## SiH3Cl adsorbed on W(110)
rev-vdW-DF2 results
remark: some starts fell apart, so it may be short-lived
d(Si_ads–W_surf), shortest: 2.51 Å
d(H_ads–W_surf), shortest: 1.82 Å
r_max(Si–H), adsorbate-internal bonds: 1.75 Å
intra-adsorbate Si–Cl bond length: 2.06 Å

## SiH4 adsorbed on bare WC(0001), ending in W, coverage 1.14 per nm², intact
RPBE results
remark: at best metastable, as a reacted form is lower in r2SCAN+rVV10
length of the shortest adsorbate-to-surface Si-W bond: 2.57 Å